1. Pb2CdI6 (P-31m): HSE06+D3 theoretical band-gap energy 3.2 eV
2. HfTi4Mn (P-1): PBEsol theoretical band-gap energy 0.0 eV
3. SrGeF6 (R-3m): PET-MAD-S 1.6+D3(BJ) (machine-learned potential) lowest Γ-point phonon frequency excluding acoustic modes (imaginary reported as negative) -68.18 cm⁻¹
4. ZrMo3CN (Imm2): PBEsol incompressibility 251 GPa
5. Te4As3PI4 (P3m1): rVV10 lowest Γ-point phonon frequency excluding acoustic modes (imaginary reported as negative) 59.04 cm⁻¹
6. ordered AgAlS1.5Te0.5 (C2): r2SCAN+D4 electron band mass 0.23 m0
7. NbWSiC3 (P3m1): HISS+SOC mean atomic volume 12 Å³ per atom
8. LaCuOTe (P4/nmm): HSE06 theoretical band-gap energy 2.3 eV [measured: band gap 2.3 eV (ZrCuSiAs type, direct)]